DFT results

Calculations on ordered AlAs₀.₈Sb₀.₂ [Imm2] (+3.6% (001) biaxial strain) with PET-MAD-S 1.6 (machine-learned potential) yield an energy relative to the unstrained cell of 18.14 meV/atom and a mean in-plane stress, positive in tension of 3.264 GPa.

With HSE06+D3(BJ), we obtain for C₂N₂S [Pbca] a calculated band gap of 4.93 eV.

With TASK, we obtain for MnCo2Al2Ga2 [F222] a density of states within about 0.4 eV of the Fermi level of 0.476 states/eV per atom, a spin polarisation near the Fermi level of 9.07 % and a largest spin moment on one atom of 3.372 μB.

With mBEEF, we obtain for the titanium niobium nitride TiNbN₂ [P4/mmm] (-1.6% (001) biaxial strain) a volume of 9.8 Å³ per atom.

With DFT (r2SCAN), we obtain for Al₇As₆N [R3m] an energy of formation of -0.57 eV per atom.

With PET-OMat-S (machine-learned potential), we obtain for the potassium lithium tungsten oxide KLiWO₄ [I4̄] (remark: without LO-TO splitting) a top optical phonon of 887 cm⁻¹.

With DFT (LDA), we obtain for C6H8Al2O4 [P-1] a calculated band gap of 2.79 eV.

With hybrid DFT (HSE06), we obtain for the hafnium palladium antimonide HfPdSb [P6̄2m] ((0001) in-plane biaxial strain of +1%, no out-of-plane cell relaxation) a density of states within about 0.2 eV of the Fermi level of 0.651 states/eV per atom.

With hybrid DFT (HSE06), we obtain for the copper aluminum sulfide CuAlS₂ [Pmn2₁] (remark: doubtful: it includes the strain energy of another functional's geometry) an energy relative to the I-42d order of 108.7 meV/atom.

With PET-OMat-S (machine-learned potential), we obtain for intermetallic Ru₂CoCu₅ [P3m1] a bulk modulus of 170 GPa.

With hybrid DFT (HSE06), we obtain for intermetallic Ir₂CoPt [P4mm] (90° spiral spin structure) a density of states within about 0.4 eV of the Fermi level of 0.603 states/eV per atom and a largest spin moment on one atom of 2.300 μB.

With r2SCAN+SOC, we obtain for La12PdAuIn4 [P-62m] (-0.75% biaxial strain in the (0001) plane) a calculated band gap of 0.00 eV.

With DFT (r2SCAN), we obtain for ordered Pb₂ZnSe₁.₅Te₁.₅ [C2/m] an energy of formation of -0.47 eV per atom.

Calculations on C₆Ge₃Ta₂Ti [P3m1] with hybrid DFT (HSE06) yield a volume of 12.9 Å³ per atom.

With HSE06+BSE, we obtain for the barium fluoride BaF₂ [P4/nmm] a binding energy of the lowest direct exciton of 1.164 eV, an energy of the lowest bright exciton of 7.316 eV and a refractive index at 589 nm with excitons of 1.641. Experimentally, BaF2 (Fm-3m) has a refractive index of 1.48.

Calculations on ordered YSc₀.₅Ga₀.₅N₂ [Pmmm] with DFT (LDA) yield a calculated band gap of 0.37 eV.